DFT results

| crystal | space group | theory | electron MFP at 300 K from r²SCAN [nm] |
|---|---|---|---|
| Zr2NiPt5 | #123 | phonons alone in r²SCAN, at 300 K | 70.8 |
| LaOsN2 | #123 | phonons alone in r²SCAN, at 300 K | 12.0 |
| Y4As3Se | #221 | phonons alone in r²SCAN, at 300 K | 14.3 |
| ZrGeAs | #129 | phonons alone in r²SCAN, at 300 K | 8.7 |
| BaIrAs | #198 | phonons alone in r²SCAN, at 300 K | 8.3 |
| ScZrCd | I4mm | phonons alone in r²SCAN, at 300 K | 7.2 |
| Zr2Si3 | #59 | phonons alone in r²SCAN, at 300 K | 10.1 |
| CaNi2Zn3 | P6/mmm | phonons alone in r²SCAN, at 300 K | 9.5 |
| Sc2H2O | P-3m1 | phonons alone in r²SCAN, at 300 K | 13.8 |
| LaPd2Si2 | #139 | phonons alone in r²SCAN, at 300 K | 7.6 |
| CaAg2 | #74 | phonons alone in r²SCAN, at 300 K | 20.5 |
| YNbB4 | #191 | phonons alone in r²SCAN, at 300 K | 23.3 |
| LiSc2Be6P6 | #162 | phonons alone in r²SCAN, at 300 K | 11.9 |
| TcRh4 | #166 | phonons alone in r²SCAN, at 300 K | 5.5 |
| YAgAl3 | #119 | phonons alone in r²SCAN, at 300 K | 18.6 |
| Pt2CdZn | P4/mmm | phonons alone in r²SCAN, at 300 K | 35.8 |
| LiZrSiAs | #129 | phonons alone in r²SCAN, at 300 K | 16.8 |
| CaNiAsH2 | P-6m2 | phonons alone in r²SCAN, at 300 K | 9.5 |
| Sc3As2Te | P-3m1 | phonons alone in r²SCAN, at 300 K | 13.9 |
| Rh3InPbS2 | #166 | phonons alone in r²SCAN, at 300 K | 8.3 |
| Y2RhAl | Fm-3m | phonons alone in r²SCAN, at 300 K | 5.0 |
| tetragonal Nb4N3 | - | phonons alone in r²SCAN, at 300 K | 3.4 |
| LiMgPtSn | #216 | phonons alone in r²SCAN, at 300 K | 13.9 |
| C15 CaPt2 | #227 | phonons alone in r²SCAN, at 300 K | 5.2 |